Calculated properties

Q: What does r²SCAN+rVV10 give for V2Co4SiGe3 (#38)?
A: The magnetic moment is 0.59 μ_B/atom.

Task: estimate the PET-MAD-S 1.6 (machine-learned potential) result for AlRbF2Cl2 (#123).
Answer: mean atomic volume 19.2 Å^3/atom

Q: What does MACE-MPA-0 (machine-learned potential) give for the yttrium scandium selenide YScSe2 (#8)?
A: The elastic tensor component C44 is 65.79 GPa, the polycrystalline Poisson's ratio ν (Hill average) is 0.258, the longitudinal sound velocity vl (polycrystalline) is 5.168 km/s, the polycrystalline transverse sound velocity is 2.953 km/s and the Debye temperature ΘD from the average sound velocity is 345.7 K.

Q: What does HSE06 give for Ga substituting for Al (site 3 of 3) in BaSc4Al5 (P4/mmm) (1 in 20)?
A: The near-Fermi-level density of states (DOS, window half-width ≈ 0.4 eV) is 0.439 states/eV per atom.

Task: estimate the HSE06 result for a Ni substitutional on Fe (Ni_Fe) in La-Fe-In compound La2FeIn8 (#123) (1 in 4) (remark: not the ground state).
Answer: energy of substitution -1.22 eV

Task: estimate the PET-MAD-S 1.6 (machine-learned potential) result for a (10-10)-oriented surface of silver aluminum oxide AgAlO2 (#194) (5.0 Å film).
Answer: surface formation energy 0.94 J/m^2

Q: What does PET-OMat-S (machine-learned potential) give for the Pd-Pt-Au-Zn compound Pd3PtAu2Zn2 (#107)?
A: The mean atomic volume is 15.5 Å^3/atom.

Task: estimate the r2SCAN result for the tantalum molybdenum nitride Ta2MoN3 (#189).
Answer: near-Fermi-level density of states (DOS, window half-width ≈ 0.2 eV) 0.627 states/eV per atom

Q: What does PBEsol give for the neutral As vacancy (V_As) in Ca2AsH (#63) (32-atom cell) (remark: doubtful: the moment doesn't fit the electron count, so bands are partly filled on this k-mesh)?
A: The calculated maximum gap around the Fermi energy is 0.408 eV and the calculated HOMO-LUMO gap is 0.000 eV.

Task: estimate the r2SCAN result for the La-Ni-Cu compound LaNiCu2 (#160).
Answer: mean atomic volume 17.9 Å^3/atom

Q: What does PBEsol give for Ge2Si7C3 (#8)?
A: The near-Fermi-level density of states (DOS, window half-width ≈ 0.4 eV) is 0.139 states/eV per atom.

Task: estimate the r²SCAN+rVV10 result for a Fe substitutional on Zr (Fe_Zr) (12-fold site) in zirconium telluride Zr5Te4 (#87) (1 in 15).
Answer: near-Fermi-level density of states (DOS, window half-width ≈ 0.4 eV) 0.550 states/eV per atom, spin polarisation of the electronic states near the Fermi level -2.03 %, net spin magnetization integrated over the cell 2.059 μB and largest atomic spin magnetic moment 2.800 μB

Task: estimate the DD-r²SCANH result for a Se substitutional on O (Se_O) in cubic spinel Ga2ZnO4 (1 in 16).
Answer: calculated maximum gap around the Fermi energy 3.635 eV and calculated HOMO-LUMO gap 3.635 eV

Task: estimate the SevenNet-l3i5 (machine-learned potential) result for Hf4C2AsS (11-20) (#187) (6.7 Å film).
Answer: surface formation energy 1.66 J/m^2

Task: estimate the r2SCAN result for a Sn substitutional on Te (Sn_Te) in copper aluminum telluride CuAlTe2 (#122) (1 in 16).
Answer: lattice parameter a 6.027 Å, length of lattice vector c 12.09 Å, ⟨d⟩ from the doped site to its 4 NNs 2.634 Å and relative change in volume per atom 0.150 %

Q: What does r2SCAN give for a neutral C interstitial in WPtAl (I-4m2) (24-atom cell)?
A: The maximum atomic displacement in the host lattice is 0.199 Å.

Task: estimate the PBEsol result for a Ge substitutional on As (Ge_As) in a sheet of MnAsS4 (1 in 6).
Answer: electron work function 5.66 eV

Q: What does PBEsol give for CaCu3Si3GeO12 (R-3)?
A: The magnetic moment is 0.15 μ_B/atom.

Q: What does r²SCAN+rVV10 give for a two-dimensional crystal of ZrHfS2Te2 (#10) (3 layers)?
A: The mean nearest-neighbour (NN) spacing is 2.653 Å, the distance between the outermost atomic planes is 16.81 Å and the average interlayer spacing is 6.523 Å.

Task: estimate the r2SCAN result for Ca2SiO4 (001) (#15) (8.9 Å film).
Answer: ionization potential 6.75 eV

Task: estimate the HSE06 result for the (100) surface of CoSn2 (I4/mcm) (9.4 Å film) (remark: doubtful: it includes the strain energy of another functional's geometry).
Answer: surface formation energy 0.93 J/m^2

Q: What does PBEsol+U give for a neutral interstitial O atom (O_i) in barium zinc nitride Ba2ZnN2 (#139) (25-atom cell)?
A: The net spin magnetization integrated over the cell is 1.995 μB and the largest atomic spin magnetic moment is 0.221 μB.

Q: What does HSE06 give for Ga2PBi (110) (#122) (6.2 Å film) (remark: doubtful: it includes the strain energy of another functional's geometry)?
A: The surface formation energy is 0.56 J/m^2.

Q: What does r2SCAN give for Ti substituting for V in Ca2VIr3 (P63/mmc) (1 in 6)?
A: The energy of substitution is -0.75 eV.